amorphous SiO2 with 4.1 OH groups/nm², C atom (in a molecule with no bond to the surface; bonded to H, 2 C and Ru; C-C 1.43 to 1.52 Å, C-Ru 2.18 Å; one of 4 alike) of intact adsorbed (benzene)(1,3-cyclohexadiene)ruthenium, surface coverage 0.69 nm⁻²
functional: HSE06 ΔSCF on r²SCAN+rVV10 geometries
remark: not checked against measurements; one small patch, and a learned potential made the glass; the surface is metastable, as it has a lower form
core-level C 1s binding-energy shift (relative to C bonded to H, 2 C and Ru in gaseous Ru(C6H6)(chd), a mean over 4 such atoms): -0.18 eV

bare NiAl(110), C atom (bonded to 2 H and 2 C; one of 2 alike) of intact adsorbed BuSH, coverage 1.08 per nm²
functional: PBEsol ΔSCF on r²SCAN+rVV10 geometries
remark: not checked against measurements; the hole is probably overscreened in this small cell
core-level C 1s binding-energy shift (relative to C bonded to 2 H and 2 C in gaseous BuSH, the lower in binding energy of 2 such, after adding the adsorbate-free surface's work function): -0.78 eV

hydroxylated monoclinic HfO2(-111), with 2.3 terminal OH and 2.3 bridging OH per nm², C atom (in C8H24N4Ta; bonded to 3 H and N; one of 8 alike) of the adsorbed product of the step O-H* + Ta(NMe2)5 → O-Ta(NMe2)4* + HNMe2, coverage 0.76 per nm²
functional: HSE06 ΔSCF on r²SCAN+rVV10 geometries
remark: not checked against measurements; the product may have lower forms
C 1s CLS relative to the C bound to 3 H and N in gas-phase PDMAT: 0.07 eV

bare (1-102) surface of α-Al2O3, C atom (bonded to 2 O and C, and to O of the surface) of intact adsorbed acetic acid, surface coverage 0.82 nm⁻²
functional: HSE06 ΔSCF on r²SCAN+rVV10 geometries
remark: not checked against measurements; at best metastable, as a reacted form is lower
ΔEB(C 1s) relative to C coordinated by 2 O and one C in AcOH gas: -0.34 eV

clean (10-10) surface of AlN, C atom (bonded to 2 F and C) of intact adsorbed hexafluorobutadiene, surface coverage 1.08 nm⁻²
functional: HSE06 ΔSCF on r²SCAN+rVV10 geometries
remark: not checked against measurements; at best metastable, as a reacted form is lower; less sure, as electrons probably drifted into a level that the hole pulls down
ΔEB(C 1s) relative to C coordinated by 2 F and one C in C4F6 gas: -1.36 eV

hydroxylated wurtzite ZnO(0001) (5.6 bridging OH/nm²), C atom (in CH3Ga; bonded to 3 H and Ga) of the adsorbed product of the step O-H* + O-GaMe2* → (O)2GaMe* + CH4 (earlier: GaMe3 binds at O-H and loses Me as CH4), surface coverage 0.92 nm⁻²
functional: HSE06 ΔSCF on r²SCAN+rVV10 geometries
remark: not checked against measurements; the slab has an unscreened polarization field; the product may have lower forms
C 1s binding energy shift with respect to C bound to 3 H and one Ga in gaseous trimethylgallium: -2.26 eV

bare (0001)-oriented β-Si3N4 surface, C atom (in C12H9Co2O6; bonded to 2 C and 2 Co) of reacted dicobalt hexacarbonyl tert-butylacetylene (split into C12H9Co2O6 (on N and Si) and H (on N)), surface coverage 0.67 nm⁻²
functional: PBEsol ΔSCF on r²SCAN+rVV10 geometries
remark: not checked against measurements; the surface is metastable, as it has a lower form; other products may be lower
core-level C 1s binding-energy shift (relative to C bonded to 2 C and 2 Co in gaseous CCTBA): -0.87 eV

bare Ge(100) p(2×2) surface with tilted dimers, C atom (in C6H18N3Ti; bonded to 3 H and N; one of 6 alike) of the adsorbed product of the step Ti(NMe2)4 → Ti(NMe2)3* + NMe2*, surface coverage 0.78 nm⁻²
functional: r²SCAN ΔSCF on r²SCAN+rVV10 geometries
remark: not checked against measurements; the product may have lower forms
shift of the C 1s binding energy relative to C bonded to 3 H and N in gaseous Ti(NMe2)4, mean over 8 alike atoms: -0.18 eV
initial-state part of the C 1s shift (relative to C bonded to 3 H and N in gaseous Ti(NMe2)4, a mean over 8 such atoms): 1.55 eV
final-state (screening) part of the C 1s shift (relative to C bonded to 3 H and N in gaseous Ti(NMe2)4, a mean over 8 such atoms): -1.73 eV

Pt(111), with a quarter layer of O in fcc hollows (2×2), C atom (in C9H15Pt; bonded to H, 2 C and Pt; one of 3 alike) of the adsorbed product of the step Pt(MeCp)Me3 → C9H15Pt* + H* (Pt(MeCp)Me3 dissociates at a C-H bond of the ring's methyl), coverage 0.94 per nm²
functional: r²SCAN ΔSCF on r²SCAN+rVV10 geometries
remark: not checked against measurements; the program warned about the relaxation's electronic state; the product may have lower forms
core-level C 1s binding-energy shift (relative to C bonded to H, 2 C and Pt in gaseous Pt(MeCp)Me3, C-C 1.43 Å, C-Pt 2.33 Å, after adding the adsorbate-free surface's work function): 0.15 eV
initial-state part of the C 1s shift (relative to C bonded to H, 2 C and Pt in gaseous Pt(MeCp)Me3, C-C 1.43 Å, C-Pt 2.33 Å, after adding the adsorbate-free surface's work function): 2.15 eV
final-state (screening) part of the C 1s shift (relative to C bonded to H, 2 C and Pt in gaseous Pt(MeCp)Me3, C-C 1.43 Å, C-Pt 2.33 Å, after adding the adsorbate-free surface's work function): -2.00 eV

Si(100)-(2×1):H,NH2 with one of each on every dimer and all NH2 along the same edge of the row, C atom (in C5H2F6O2; bonded to 2 C and O) of reacted hexafluoroacetylacetone (enol) (inserted into a surface Si-Si bond), surface coverage 0.85 nm⁻²
functional: r²SCAN ΔSCF on r²SCAN+rVV10 geometries
remark: not checked against measurements; other products may be lower; less sure, as electrons probably drifted into a level that the hole pulls down
C 1s binding energy shift relative to C bonded to O and 2 C in gas-phase Hhfac (heavy-atom neighbors at 1.31, 1.36 and 1.52 Å): -3.23 eV
final-state (screening) part of the C 1s shift (relative to C bonded to O and 2 C in gaseous Hhfac, 1.31, 1.36 and 1.52 Å from its heavy neighbours): -1.65 eV

clean (110) surface of In0.5Ga0.5As, C atom (bonded to 2 H, C and S) of intact adsorbed EtSH, surface coverage 0.69 nm⁻²
functional: HSE06 ΔSCF on r²SCAN+rVV10 geometries
remark: not checked against measurements; the alloy is an ordered stand-in
CLS of C 1s relative to C bonded to 2 H, C and S in ethanethiol vapour: -0.98 eV

4H-SiC(0001) surface with one OH bonded to each topmost Si atom, C atom (in C8H25HfN4; bonded to 3 H and N; one of 8 alike) of reacted Hf(NMe2)4 (turned into C8H25HfN4 (with H from the slab, on O)), surface coverage 1.02 nm⁻²
functional: PBEsol ΔSCF on r²SCAN+rVV10 geometries
remark: not checked against measurements; an idealized termination; other products may be lower
core-level C 1s binding-energy shift relative to C bonded to 3 H and N in gaseous Hf(NMe2)4, a mean over 8 such atoms: -0.44 eV

clean (110) surface of InAs, C atom (in C2H5Zn; bonded to 3 H and C) of the adsorbed product of the step ZnEt2 → ZnEt* + Et*, surface coverage 0.64 nm⁻²
functional: r²SCAN ΔSCF on r²SCAN+rVV10 geometries
remark: not checked against measurements; the product may have lower forms
C 1s binding energy shift vs. C bonded to 3 H and C in gas-phase DEZ: -0.78 eV
initial-state part of the C 1s shift (relative to C bonded to 3 H and C in gaseous ZnEt2): 0.65 eV
screening contribution to the C 1s CLS vs. C bonded to 3 H and C in gas-phase diethylzinc: -1.43 eV

bare Mo(110) surface, C atom (in CH3; bonded to 3 H, and to 3 Mo of the surface) of reacted SiMe3F (split into C2H6FSi (on Mo) and CH3 (on Mo)), surface coverage 0.89 nm⁻²
functional: r²SCAN ΔSCF on r²SCAN+rVV10 geometries
remark: not checked against measurements; other products may be lower
core-level C 1s binding-energy shift (relative to C bonded to 3 H and Si in gaseous SiMe3F, after adding the adsorbate-free surface's work function): -1.34 eV
initial-state part of the C 1s shift (relative to C bonded to 3 H and Si in gaseous SiMe3F, after adding the adsorbate-free surface's work function): 2.11 eV
final-state (screening) part of the C 1s shift (relative to C bonded to 3 H and Si in gaseous SiMe3F, after adding the adsorbate-free surface's work function): -3.45 eV

bare Cu(100) surface, C atom (bonded to H and 2 C, and to Cu of the surface) of intact adsorbed acetylacetone (enol), surface coverage 0.99 nm⁻²
functional: r²SCAN ΔSCF on r²SCAN+rVV10 geometries
remark: not checked against measurements
core-level C 1s binding-energy shift (relative to C bonded to H and 2 C in gaseous Hacac, after adding the adsorbate-free surface's work function): -1.42 eV
initial-state part of the C 1s shift (relative to C bonded to H and 2 C in gaseous Hacac, after adding the adsorbate-free surface's work function): 1.51 eV
final-state (screening) part of the C 1s shift (relative to C bonded to H and 2 C in gaseous Hacac, after adding the adsorbate-free surface's work function): -2.93 eV

SiO2 on the polar faces of 4H-SiC, C atom (bonded to 3 Si at 1.86 to 1.95 Å and 1 P at 1.89 Å; bonded to the added P; 1.4 Å into the 4H-SiC from the interface at the Si face (0001) of 4H-SiC) at a Si dangling bond (backed by three C) with P in place of the Si (charge 0; 0.6 Å into the 4H-SiC from the interface at the Si face (0001) of 4H-SiC) in a stack
functional: r²SCAN ΔSCF on HSE06 geometries
remark: atoms' shifts narrowly missed their lab check; one small model of the interface
C 1s core-level shift relative to the same atom in the defect-free structure: 0.41 eV

bare Ru(0001) surface, C atom (in C6H18N3Si; bonded to 3 H and N; C-N 1.45 Å) of reacted SiH(NMe2)3 (split into C6H18N3Si (on Ru) and H (on Ru)), surface coverage 0.99 nm⁻²
functional: PBEsol ΔSCF on r²SCAN+rVV10 geometries
remark: not checked against measurements; other products may be lower; the hole is probably overscreened in this small cell
ΔBE(C 1s) vs. C bonded to 3 H and N in SiH(NMe2)3(g) (adsorbate-free surface work function added): -0.53 eV

hydroxylated bixbyite In2O3(111) surface with 3.4 bridging OH groups per nm², C atom (in C9H24HfN3; bonded to 3 H and N; C-N 1.45 Å) of the adsorbed product of the step O-H* + Hf(NEtMe)4 → O-Hf(NEtMe)3* + HNEtMe, surface coverage 0.56 nm⁻²
functional: PBEsol ΔSCF on r²SCAN+rVV10 geometries
remark: not checked against measurements; the product may have lower forms
core-level C 1s binding-energy shift relative to C bonded to 3 H and N in gaseous Hf(NEtMe)4, a mean over 4 such atoms: -1.15 eV

amorphous InGaZnO4 with 6.9 OH groups/nm², C atom (in a molecule with no bond to the surface; bonded to O and Co; one of 2 alike) of intact adsorbed CoCp(CO)2, surface coverage 0.86 nm⁻²
functional: r²SCAN ΔSCF on r²SCAN+rVV10 geometries
remark: not checked against measurements; one small patch, and a learned potential made the glass; the surface is metastable, as it has a lower form; less sure, as electrons probably drifted into a level that the hole pulls down
core-level C 1s binding-energy shift (relative to C bonded to O and Co in gaseous CoCp(CO)2): -0.35 eV
final-state (screening) part of the C 1s shift (relative to C bonded to O and Co in gaseous CoCp(CO)2): -1.02 eV

hexagonal La2O3 with a bare (0001) surface, C atom (bonded to O and Mo, and to La of the surface) of intact adsorbed Mo(CO)6, surface coverage 0.83 nm⁻²
functional: PBEsol ΔSCF on r²SCAN+rVV10 geometries
remark: not checked against measurements; a bond of the surface opens; a little less sure, as it converged slowly
core-level C 1s binding-energy shift relative to C bonded to O and Mo in gaseous hexacarbonylmolybdenum: -2.47 eV